Calculated properties

tetragonal Ag1 Al3 Eu1 (I4mm) by GGA-PBEsol (remark: without LO-TO splitting) -> ω_max(Γ) 339 cm⁻¹
C24H20Si (P-421c), +1% biaxial strain in the (110) plane, other dimensions held by r2SCAN+D3(BJ) -> orientationally averaged effective hole mass (harmonic average) 2.795 mₑ, elastic strain energy 0.150 meV per atom, half-trace of the in-plane stress tensor (compression negative) 0.310 GPa
HfZr2CoNi2Al3 (Amm2), +2% biaxial strain in the (001) plane by PBEsol+DMFT -> theoretical bandgap 0.00 eV
orthorhombic In1 Pd4 (Imma) by HSE03 -> theoretical bandgap 0.00 eV
cubic Ge1 S3 Sr1 (Pm3̄m) by WC -> density of states N(E) averaged over approximately EF ± 0.2 eV 0.477 states/eV per atom
orthorhombic Al1 Ga1 Zn2 (Pmma) by GGA-PBEsol -> theoretical bandgap 0.00 eV
orthorhombic Al1 Cu2 Ni2 Rh1 (Imm2) by GGA-PBEsol (remark: without LO-TO splitting) -> ω_max(Γ) 434 cm⁻¹
tetragonal Gd1 Li1 Mg2 (I4/mmm) by PET-OMat-S (machine-learned potential) (remark: doubtful) -> formation energy from the elements 0.02 eV per atom